According to DFT (PBEsol), Sr6GeN2S in P4/mmm has a Voigt–Reuss–Hill shear modulus of 32.75 GPa, an E_VRH of 80.08 GPa, a C11 of 102.0 GPa, a C12 of 21.02 GPa, a C13 of 20.07 GPa and a C33 of 106.7 GPa.
At the PET-OMat-S (machine-learned potential) level, zinc-blende nickel mononitride shows a Voigt–Reuss–Hill shear modulus of 18.28 GPa, an E_VRH of 53.29 GPa, a C11 of 220.1 GPa, a C12 of 201.7 GPa, a C44 of 28.89 GPa and a ν_H of 0.457.
At the PET-MAD-S 1.6 (machine-learned potential) level, MgGa2GeN4 in Pmm2 shows a Voigt–Reuss–Hill shear modulus of 98.15 GPa and an E_VRH of 245.1 GPa.
At the MACE-MPA-0 (machine-learned potential) level, CrSiO4 in Cmmm shows a Voigt–Reuss–Hill shear modulus of 118.9 GPa and an E_VRH of 304.5 GPa.